Calculated properties

Within DFT-r2SCAN, AlB2-type NbB2 (space group P6/mmm) is found to have a bulk modulus of 297 GPa.
Within DFT-r2SCAN, LaIrSbO6 (space group P312) is found to have a bulk modulus of 147 GPa.
cubic DyRh3C (space group Pm-3m, #221) was studied in DFT-r2SCAN, where its bulk modulus equals 216 GPa.
Within DFT-r2SCAN, hexagonal Cs3Mn2H9 (space group P63/mmc, #194) is found to have a bulk modulus of 13 GPa.
Within DFT-r2SCAN, triclinic LaAg(SeO4)2 (space group P-1, #2) is found to have a bulk modulus of 58 GPa.
Within DFT-r2SCAN, monoclinic CuV(PO4)2 (space group P21/m, #11) is found to have a bulk modulus of 51 GPa.
CrRuRhGa (space group F-43m) was studied in DFT-r2SCAN, where its bulk modulus equals 229 GPa.
rhombohedral YSc2Ni9 (space group R-3m, #166) was studied in DFT-r2SCAN, where its bulk modulus equals 161 GPa.
Within DFT-r2SCAN, parsonsite (Pb2UO2(PO4)2) is found to have a bulk modulus of 45 GPa.
monoclinic Li4PdSnO6 (space group C2, #5) was studied in DFT-r2SCAN, where its bulk modulus equals 105 GPa.
Within DFT-r2SCAN, rhombohedral BaAg3 (space group R-3m, #166) is found to have a bulk modulus of 42 GPa.
Within DFT-r2SCAN, tetragonal RhCuGe (space group P4/nmm, #129) is found to have a bulk modulus of 187 GPa.